Simulation summary

crystal	symmetry	functional	median energy of optical transitions [eV]
Tl2CdTiO4	I-4	DFT-PBEsol	5.499
Zn4STe3	Cm	DFT (r2SCAN)	5.202
Sc2VAsO8	I-4m2	TPSS	6.829
MgPtO3	R3c	DFT (r2SCAN)	4.099